compound  system  method  remark  result
amorphous Si3N4 surface with 4.3 NH2 nm⁻² and 4.3 NH nm⁻²  reaction Si(nBu)(OH)3 → C4H11O3Si* + H* (by O-H scission, opening one of the surface's Si-N bonds; Si(nBu)(OH)3 = butyltrihydroxysilane), 1.16 nm² supercell, gas pressure 10 Pa  transition-state theory on ωB97M-V//r²SCAN+rVV10  r2SCAN+rVV10 missed its lab check on sticking probabilities; crowded by its periodic images; its edge-sharing tetrahedra may be unusually reactive; one patch of a glass that a learned potential made; the slab has a lower form  k_B T² d ln k/dT for the reaction from the adsorbed state at 250 °C 1.07 eV; lg(k/s⁻¹) for the reaction starting from the adsorbed state, 250 °C 2.0; log10 k_r (reverse reaction, k_r in s⁻¹) at 250 °C -2.7; log10 of forward reaction events per site per second at 250 °C, disregarding the reverse reaction -1.2
amorphous HfO2 surface with an OH density of 6.7 nm⁻²  reaction O-H* + HfCp(NMe2)3 → O-Hf(C5H5)(NMe2)2* + HNMe2 (HfCp(NMe2)3 = (cyclopentadienyl)tris(dimethylamido)hafnium) at a full inhibitor layer of hexafluoroacetylacetone (enol) (bound by Hhfac + OH* → C5HO2F6* + H2O; 2.5 per nm²), less one molecule per cell,, 1.19 nm² supercell, gas pressure 10 Pa  transition-state theory on rev-vdW-DF2//r²SCAN+rVV10  not checked against measurements; from a constrained structure, not a true saddle; one patch of a glass that a learned potential made; the reference layer relaxed to a lower form; with estimated vibrations  k_B T² d ln k/dT for the reaction from the adsorbed state at 250 °C 1.09 eV; lg(k/s⁻¹) for the reaction starting from the adsorbed state, 250 °C -2.4; log10 k_r (reverse reaction, k_r in s⁻¹) at 250 °C 5.0; log10 of the reactive sticking coefficient at 250 °C -14.8
amorphous SiO2 surface with an OH density of 4.1 nm⁻²  reaction O-H* + HfCl4 → O-HfCl3* + HCl at a full inhibitor layer of (dimethylamino)trimethylsilane (bound by SiMe3(NMe2) + H* → SiC3H9* + C2H7N; 2.8 per nm²), less one molecule per cell,, 1.45 nm² supercell, gas pressure 10 Pa  transition-state theory on optB88-vdW//r²SCAN+rVV10  not checked against measurements; one patch of a glass that a learned potential made; the slab has a lower form; with estimated vibrations  k_B T² d ln k/dT for the reaction from the adsorbed state at 250 °C 0.61 eV; lg(k/s⁻¹) for the reaction starting from the adsorbed state, 250 °C 7.2; log10 k_r (reverse reaction, k_r in s⁻¹) at 250 °C 10.7; Arrhenius activation energy for product desorption into the gas phase at 250 °C 0.38 eV; base-10 logarithm of the product desorption rate constant in s⁻¹ at 250 °C 11.9; log10 of the reactive sticking coefficient at 250 °C -1.0
pristine W(110)  reaction Mo(PhEt)2 → C16H19Mo* + H* (by C-H scission; Mo(PhEt)2 = bis(ethylbenzene)molybdenum) at a full inhibitor layer of 3-hexyne (bound by hexyne → C6H9* + ½ H2; 3.4 per nm²), less one molecule per cell,, 1.48 nm² supercell, gas pressure 10 Pa  transition-state theory on optB88-vdW//r²SCAN+rVV10  not checked against measurements; with estimated vibrations  k_B T² d ln k/dT for the reaction from the adsorbed state at 250 °C 0.66 eV; lg(k/s⁻¹) for the reaction starting from the adsorbed state, 250 °C 5.3; log10 k_r (reverse reaction, k_r in s⁻¹) at 250 °C 4.3
bare Cu(111)  reaction [C4H9O3P]H* + HfCp(NMe2)3 → [C4H9O3P]Hf(C5H5)(NMe2)2* + HNMe2 (HfCp(NMe2)3 = (cyclopentadienyl)tris(dimethylamido)hafnium) at a full inhibitor layer of butylphosphonic acid (bound by BuPO3H2 → PC4H10O3* + ½ H2; 5.4 per nm²), less one molecule per cell,, 1.48 nm² cell, gas at 10 Pa  transition-state theory on r²SCAN+rVV10  not checked against measurements; from a constrained structure, not a true saddle; the reference layer relaxed to a lower form; with estimated vibrations  k_B T² d ln k/dT for the reaction from the adsorbed state at 250 °C 1.59 eV; log10 of the pre-exponential factor for the reaction from the adsorbed state in s⁻¹ at 250 °C 12.7; lg(k/s⁻¹) for the reaction starting from the adsorbed state, 250 °C -2.6; log10 k_r (reverse reaction, k_r in s⁻¹) at 250 °C 9.6; log10 of the reactive sticking coefficient at 250 °C -17.1
pristine Ru(0001)  reaction Ru(EtCp)2 → C14H17Ru* + H* (by C-H scission; Ru(EtCp)2 = bis(ethylcyclopentadienyl)ruthenium) at a full inhibitor layer of methanethiol (bound by MeSH → CH3S* + ½ H2; 6.3 per nm²), less one molecule per cell,, 1.57 nm² supercell, gas pressure 10 Pa  transition-state theory on optB88-vdW//r²SCAN+rVV10  not checked against measurements; with estimated vibrations  k_B T² d ln k/dT for the reaction from the adsorbed state at 250 °C 1.04 eV; lg(k/s⁻¹) for the reaction starting from the adsorbed state, 250 °C 2.8; log10 k_r (reverse reaction, k_r in s⁻¹) at 250 °C 8.4; log10 of the reactive sticking coefficient at 250 °C -7.6
amorphous Al2O3 surface with an OH density of 7.2 nm⁻²  reaction [C6H6N]* + Mo(cht)(CO)3 → [C6H6N]Mo(cht)(CO)2* + CO (Mo(cht)(CO)3 = tricarbonyl(cycloheptatriene)molybdenum) at a full inhibitor layer of aniline (bound by aniline + OH* → C6H6N* + H2O; 4.5 per nm²), less one molecule per cell,, 1.11 nm² supercell, gas pressure 10 Pa  transition-state theory on optB88-vdW//r²SCAN+rVV10  not checked against measurements; a spectator ligand has slipped on or left its metal; from a constrained structure, not a true saddle; one patch of a glass that a learned potential made; the slab has a lower form; with estimated vibrations  k_B T² d ln k/dT for the reaction from the adsorbed state at 250 °C 2.16 eV; lg(k/s⁻¹) for the reaction starting from the adsorbed state, 250 °C -8.9; log10 of the reactive sticking coefficient at 250 °C -19.7
bare (100) face of TiN  reaction MoO2Br2 → MoO2Br* + Br* at a full inhibitor layer of bis(dimethylamino)dimethylsilane (bound by SiMe2(NMe2)2 → SiC4H12N* + C2H6N*; 1.1 per nm²), 1.78 nm² supercell, gas pressure 10 Pa  transition-state theory on rev-vdW-DF2//r²SCAN+rVV10  not checked against measurements; from a constrained structure, not a true saddle; with estimated vibrations  k_B T² d ln k/dT for the reaction from the adsorbed state at 400 °C 0.36 eV; lg(k/s⁻¹) for the reaction starting from the adsorbed state, 400 °C 10.5; log10 k_r (reverse reaction, k_r in s⁻¹) at 400 °C 8.3; log10 of forward reaction events per site per second at 400 °C, disregarding the reverse reaction 4.1